Computed values

r2SCAN run on MgSc3Ru2Ir2Zn4 [No. 8] finished: volume = 15.6 A^3/atom
HSE06 run on V15Ru [No. 221], neutral vanadium-site vacancy (v_V) (site 1 of 4), 32-atom cell finished: density of electronic states g(E) within roughly 0.4 eV on either side of the Fermi level = 0.962 states/eV per atom
TM run on WNiP [No. 157], C incorporated on the P sublattice (CP) (3-fold site), 1 in 9 finished: density of electronic states g(E) within roughly 0.4 eV on either side of the Fermi level = 0.550 states/eV per atom
LDA run on Ag2CuTiS4 [No. 121], Sc incorporated on the Ti sublattice (ScTi), 1 in 4 (remark: doubtful: it includes the strain energy of another functional's geometry) finished: energy of substitution = 0.01 eV
r2SCAN run on RhIn2(111) slab [No. 225], 14.5 Å film finished: specific surface energy = 0.93 J/m^2
r2SCAN run on BeCdZn2S4 [No. 160], neutral Zn on the Be site (ZnBe), 32-atom cell, from the pure elements finished: E_f = 0.07 eV
HSE06 run on ordered In0.5Ga0.125Al0.375P [No. 6], B incorporated on the Al sublattice (BAl) (site 3 of 3), 1 in 6 finished: theoretical largest E_g near the Fermi energy = 1.388 eV, theoretical energy of the lowest unoccupied state relative to the highest occupied state = 1.388 eV
HSE06 run on Ba5Sr2Au2 [No. 164] finished: theoretical VBM–CBM gap = 0.00 eV
HSE06 run on KMnSbI6 [P312], (11-20) surface, 7.6 Å film (remark: doubtful: the result may have an error that comes from the set-up or the analysis) finished: highest spin magnetic moment among all atomic sites = 4.607 Bohr magnetons
LDA run on CsRb2Ag3As2 [No. 166] (remark: doubtful: it includes the strain energy of another functional's geometry) finished: mixing energy relative to Cs3Ag3As2 and Rb3Ag3As2 in the R-3m structure = -13.02 meV per atom
PBEsol run on Fe9Al7In5 [No. 1] finished: density ρ = 6.800 g cm⁻³, average nearest-neighbor distance ⟨d_NN⟩ = 2.491 Å, cell parameter a = 6.349 Å, b lattice parameter = 6.501 Å, cell parameter along the c axis = 7.974 Å, mean interatomic distance between aluminum and its 6 nearest neighbouring atoms = 2.586 Å
HSE03 run on Rb2Pd3S4(010) slab [No. 70], 10.7 Å film (remark: doubtful: it includes the strain energy of another functional's geometry) finished: specific surface energy = 0.88 J/m^2
PBEsol run on TiMo3Ga2C2 [No. 156], W incorporated on the Mo sublattice (WMo) (site 2 of 3), 1 in 12 finished: cell parameter a = 3.027 Å, cell parameter along the c axis = 13.11 Å, mean dopant–neighbour distance over the 3 closest atoms = 2.097 Å, lattice volume change on a per-atom basis = 0.045 %
v2-sregTM run on rock-salt InAs [Fm-3m] finished: density of electronic states g(E) within roughly 0.2 eV on either side of the Fermi level = 0.568 states/eV per atom, average Fermi velocity = 7.666 10⁵ m/s
PBEsol run on Zr2Ti2MoC4 [Cm] finished: ΔE_f = -0.70 eV per atom
r2SCAN run on ZrRuAl(10-10) slab [No. 189], 21.0 Å film finished: vacuum work function = 3.90 eV
PBEsol run on NbVCo2 [No. 123] finished: ΔE_f = -0.15 eV per atom
LDA run on ordered Cd0.75Hg0.25S0.75Se0.25 [No. 38], neutral Cd on the Hg site (CdHg), 32-atom cell, from the pure elements (remark: doubtful: it includes the strain energy of another functional's geometry) finished: E_f = -0.79 eV
WC run on LaPbSbO6 [P312], (11-20) surface, 10.9 Å film finished: ionization potential = 6.83 eV
HSE06 run on Zr2N2O [No. 12], neutral Zr-site vacancy (VZr) (5-fold site), 30-atom cell, from the pure elements (remark: doubtful: it includes the strain energy of another functional's geometry) finished: E_f = 11.12 eV
r2SCAN+D3(BJ) run on Sc3AuO6(100) slab [No. 2], 12.7 Å film finished: electron affinity = 3.54 eV
SOGGA run on Ba2YbTaO6 [No. 139] (remark: 4f levels left out) finished: theoretical energy of the lowest unoccupied state relative to the highest occupied state = 3.433 eV
HSE06 run on Hf2VC3(001) slab [No. 139], 13.3 Å film (remark: doubtful: it includes the strain energy of another functional's geometry) finished: specific surface energy = 1.58 J/m^2
HSE06 run on Ni3Ge [No. 194], neutral Ni on the Ge site (NiGe), 24-atom cell, Ni-rich (remark: doubtful: it includes the strain energy of another functional's geometry) finished: E_f = -0.82 eV